DFT results

Formula	Symmetry	System	Theory	Mean distance from Be to 3 As neighbours (for the defect's Be, 64-site cell, one k-point) [Å]
zinc-blende GaAs	F-43m	Be on Ga's site next to Se on As's site, charge 0, C3v symmetry	HSE06 at r2SCAN's lattice	2.275
CuAu-I ordered In0.5Ga0.5As	-	vacancy–beryllium defect pair (V_As–Be_Ga), In/Ga ordered on alternating (001) planes (real alloy mostly random), charge state 0, Cs symmetry	HSE06 at r2SCAN's lattice	2.235